B2GP-PLYP-D3(BJ)//ωB97X-D3(BJ) run on the gas-phase dissociative ionization e⁻ + Zr(MeCp)Me(OMe) → ZrMe(OMe) + MeCp⁺ + 2 e⁻ (remark: not checked against measurements; a ground state's spin is unsure) finished: thermochemical threshold energy at 0 K = 12.70 eV
r²SCAN-D4/SMD//B3LYP-D4 run on reaction of aqueous HF2⁻ with SiH2(SiH3)-Br (a cluster model of Si after halogen etching) that breaks the Si-Br bond, explicit solvation by 3 further H2O, 1 mol dm⁻³ etchant, by an associative mechanism (remark: this method missed its lab check; no saddle was found, so a constrained structure stands in for it; in ωB97M-V/SMD it lies below a neighboring minimum, so is no barrier from that side) finished: Gibbs energy of the first transition state relative to the separated reactants (Si-F forms, 25 °C) = 26.1 kJ/mol
r²SCAN+rVV10 run on hydroxylated monoclinic ZrO2(-111), with 4.5 bridging OH per nm², surface O atom (bonded to 3 Zr, and to Zr of the adsorbate; 0.9 Å below the adsorbate-free surface's top heavy atom) beside the adsorbed product of the step O-Zr(NMe2)3* + O3 → O-Zr(NMe2)2(NMeCH2-OOOH)* (earlier: Zr(NMe2)4 binds at O-H and loses NMe2 as HNMe2), coverage 0.75 per nm² (remark: the product may have lower forms) finished: shortest bond length O-Zr = 2.21 Å, longest bond length O-Zr = 2.34 Å, bond length O-Zr (to the adsorbate) = 2.20 Å
ωB97M-V//ωB97X-D3(BJ) run on gaseous HiPr-amd, name: N,N'-diisopropylacetamidine finished: N 2p share of the orbital emptied by vertical ionization = 80 %, C 2p share of the orbital emptied by vertical ionization = 14 %, root-mean-square radius of the orbital emptied by vertical ionization = 1.9 Å
HSE06 ΔSCF on r²SCAN+rVV10 geometries run on gaseous butanethiol (BuSH), C atom (bonded to 2 H, C and S), isolated, in vacuum finished: core-level C 1s binding energy (from the vacuum level, calibrated to one measured line) = 291.31 eV, core-level C 1s binding-energy shift (relative to C bonded to 4 H in gaseous CH4) = 0.47 eV
r²SCAN+rVV10 run on tetragonal-phase ZrO2 (P42/nmc) with substitutional nitrogen on 3.12% of the anion sublattice and 1.56% of oxygen sites left empty as compensating vacancies, unstrained Zr32O61N2 supercell finished: mean Born effective charge of Zr = 5.43 e, mean Born effective charge of O = -2.74 e, mean Born effective charge of N = -3.38 e
r²SCAN+rVV10 with PBEsol's Born charges and ε∞ run on rutile TiO2 with 2 Ga for Ti and 1 O vacancy in 8 formula units, lowest arrangement found, (110) film at 0% biaxial strain, space group Cm, the ideal rutile cell's axes a ≤ b, single domain at 0 K and fixed strain (remark: this method missed its lab check; functionals disagree on whether it's polar; for one orientation of the dopants; the cell is polar, so this may be a frozen ferroelectric's response; undoped rutile TiO2 comes out much too soft) finished: lowest principal static permittivity = 52.5, middle principal static permittivity = 86.4, highest principal static permittivity = 424
r²SCAN+rVV10 on rev-vdW-DF2 geometries run on β-Si3N4(0001) with surface densities of 6.0 nm⁻² for OH and 6.0 nm⁻² for NH, ordered monolayer of the silanetriol C8H20O3Si (O-H* + R-Si(OH)3 → O-Si(OH)2R* + H2O, R = octyl) (remark: not checked against measurements; the silanes aren't cross-linked; a small difference, which magnifies errors) finished: reaction energy per added molecule (on going from 2.00 to 4.00 per nm², negative if favourable) = -0.8 eV
RPBE//rev-vdW-DF2 run on the reaction CH3NC(CH2)NCH3* + O* → CH3NC(CH2)NCH2* + OH* on Ru(10-11) finished: activation barrier from the separately adsorbed reactants = 1.37 eV
HSE06 (relaxed in HSE06) run on O-O dimer formed by self-trapped holes (peroxide, defect charge +2) in an amorphous oxide with cation ratio In:Ga:Zn = 2:1:2, no more than a few Å from an O site at the VB top that originally had one Zn–O bond of 1.98 Å and In–O bonds of 2.13 and 2.14 Å, Fermi level at Ec, defect-free film taken as zero (remark: a learned potential made the glass; not checked against measurements, and a related check on crystals missed; one site in one model) finished: formation energy (charge +2) = 2.24 eV
r²SCAN+rVV10 run on bare W(110), reaction [C5H14NSi]* + AlEt3 → Et* + [C5H14NSi]AlEt2* (AlEt3 = triethylaluminium) at a full inhibitor layer of (dimethylamino)trimethylsilane (bound by SiMe3(NMe2) → SiC5H14N* + ½ H2; 2.0 per nm²), 1.48 nm² cell (remark: not checked against measurements) finished: transition-state energy (relative to the separated reactants) = 1.34 eV, activation barrier (from the adsorbed state) = 2.01 eV, reaction energy (from the separated reactants to the adsorbed products) = 0.16 eV
rev-vdW-DF2//r²SCAN+rVV10 run on (111) surface of platinum carrying 0.9 Br per nm² on the terrace, etch step *Pt + *Br → PtBr(g) (the Pt is an adatom, and takes Br from the terrace), 1.07 nm^2 surface supercell (remark: not checked against measurements; its electronic state is in doubt; the open-shell product is less sure) finished: desorption energy of the gaseous product = 4.27 eV
hybrid DFT (HSE06) run on beta-gallium oxide, oxygen divacancy, O sites: CN = 3 to Ga, d_avg = 1.91 Å, and CN = 3 to Ga, d_avg = 1.87 Å, M = 1 μB (q = +3), 0 μB (q = +2), metastable at q = +3 (remark: one charge is never the lowest (negative U); the pair isn't bound at some charges; such values missed their lab check) finished: relaxation energy (charge +3, from the geometry of charge +2) = 1.21 eV, Huang Rhys factor (charge +3, from the geometry of charge +2) = 50, effective phonon energy (charge +3, along the +3/+2 configuration coordinate) = 20 meV, relaxation energy (charge +2, from the geometry of charge +3) = 1.56 eV, Huang Rhys factor (charge +2, from the geometry of charge +3) = 54, effective phonon energy (charge +2, along the +3/+2 configuration coordinate) = 25 meV
a collision-limit estimate on ωB97M(2)//PBE0-D3(BJ) run on the gas-phase reaction BeBr2 → BeBr + Br (remark: not checked against measurements) finished: log10 of an upper bound on the high-pressure rate constant in s⁻¹ (200 °C) = -34.6, log10 of an upper bound on the high-pressure rate constant in s⁻¹ (300 °C) = -25.7, log10 of an upper bound on the high-pressure rate constant in s⁻¹ (400 °C) = -19.5
r²SCAN+rVV10 run on vicinal 4H-SiC(000-1) surface with bilayer steps and H termination, reaction AlCH3(g) + H* → AlH(CH3)* (insertion in a surface bond) at a surface Si atom at a step's edge, periodic surface cell, 2.62 nm² (remark: not checked against measurements) finished: adsorption energy before reaction (negative if bound) = -0.49 eV, reaction energy (from the separated reactants to the product) = -1.29 eV
HSE06 on r²SCAN geometries run on BAs (space group F-43m), intrinsic stacking fault on (111), under 2% compressive biaxial strain in the plane (remark: not checked against measurements) finished: fault energy = 11.2 mJ/m²
ωB97M-V//PBE0-D3(BJ) run on gas-phase reaction SeEt2 + HF → SeEtF + C2H6 (remark: not checked against measurements; the barrier from the reactants' complex may be much higher) finished: activation enthalpy at 298 K (one step, from separated reactants) = 295.1 kJ/mol, Gibbs energy of activation at 298 K and 1 bar (one step, from separated reactants) = 333 kJ/mol, Gibbs energy of activation at 500 K and 1 bar (one step, from separated reactants) = 360 kJ/mol, Gibbs energy of activation at 700 K and 1 bar (one step, from separated reactants) = 387 kJ/mol
rev-vdW-DF2 run on 6-atom Ta cluster on CH3-terminated Si(111), with one CH3 per top-layer Si atom, lowest-energy isomer identified, without surface reaction (remark: the same calculation in r2SCAN+rVV10 missed its lab check; rests on an intact structure that is metastable against reacting with the surface) finished: energy to split into adsorbed clusters of 4 and 2 atoms = 7.08 eV, energy to split into adsorbed clusters of 3 and 3 atoms = 7.48 eV
DFT (r2SCAN) run on a-In–Ga–Zn–O with cation ratio In:Ga:Zn = 1:3:2, Zn atom (bonded to 4 O; 2.92 Å from the defect) at interstitial H (charge -1; as H on metal; nearest metals In at 1.8 Å, Ga at 2.7 Å, Ga at 2.7 Å, Zn at 2.8 Å and Zn at 2.9 Å) (remark: such values missed their lab check; a learned potential made the glass; usually not the lowest form at this charge) finished: quadrupole coupling C_Q of ⁶⁷Zn = 20.2 MHz, field-gradient asymmetry η = 0.22
ωB97M-V/C-PCM//B3LYP-D4 run on neutral Si–N hydrolysis of Si(NH2)(OH)2-N(SiH3)2 (Si3N4 cluster model) in water, pure water, 3 explicit water molecules added, via the associative pathway (remark: this method missed its lab check) finished: Gibbs energy of the reactant complex relative to the separated reactants (25 °C) = 25.1 kJ/mol, Gibbs energy of the first transition state relative to the separated reactants (Si-O forms and 2 H transfers, 25 °C) = 76.0 kJ/mol, Gibbs energy of the first intermediate relative to the separated reactants (adduct, 25 °C) = 9.5 kJ/mol, Gibbs energy of the second intermediate relative to the separated reactants (adduct, 25 °C) = 62.1 kJ/mol, Gibbs energy of the product complex relative to the separated reactants (25 °C) = -25.3 kJ/mol
DFT (PBEsol) run on HfZrO4 (space group Pc), interstitial Co, an ordered alloy, in the lowest form on its migration path (remark: a rival form or path lies close; not checked against measurements) finished: relaxation volume (charge 0) = 8.3 Å³
DFT (PBEsol) run on Ti-alloyed polar Pca2₁ ZrO2 with Ti on 3.12% of cation sites, stress-free, Zr31TiO64 SQS supercell, one configuration (remark: not checked against measurements) finished: lattice constant a = 5.253 Å, lattice constant b = 5.041 Å, lattice constant c = 5.063 Å
RPBE//rev-vdW-DF2 run on N2H4* + O* -> NH2NH* + OH* on Mo (110) (remark: not checked against measurements) finished: reaction energy (each species adsorbed separately) = -0.02 eV
r²SCAN with HSE06 band edges run on tetragonal PbTiO3 (space group P4mm), interstitial Ru (remark: a lower state may be missing; less sure for a partly filled d or f shell; an unsure finite-size correction; a charge may not be stable; the host's gap is unsure) finished: transition level above valence band (+4/+3) = 0.71 eV, transition level below conduction band (+4/+3) = 2.35 eV